Computed values

DFT (r2SCAN) run on tetragonal ZnMnGa4S8 (P-4, tetragonal), calculated at 600 K finished: lattice thermal conductivity along the a axis within a single 100 nm grain = 2.8 W m⁻¹ K⁻¹, intragrain lattice thermal conductivity along b for a grain size of 100 nm = 2.8 W m⁻¹ K⁻¹, c-axis κ_ph within one 100 nm crystallite = 3.8 W m⁻¹ K⁻¹
DFT (r2SCAN) run on scheelite-type YAsO4, calculated at 600 K finished: lattice thermal conductivity along the a axis within a single 100 nm grain = 5.2 W m⁻¹ K⁻¹, intragrain lattice thermal conductivity along b for a grain size of 100 nm = 5.2 W m⁻¹ K⁻¹, c-axis κ_ph within one 100 nm crystallite = 3.7 W m⁻¹ K⁻¹